Calculated properties

tetragonal scheelite BiVO$_4$ (space group I4$_1$/a) | PBEsol+U | computed band gap: 2.13 eV
tetragonal SrCuO$_2$ | PBEsol | density of states within about 0.2 eV of the Fermi level: 0.181 states/eV per atom | mean Fermi velocity: 6.646 10⁵ m/s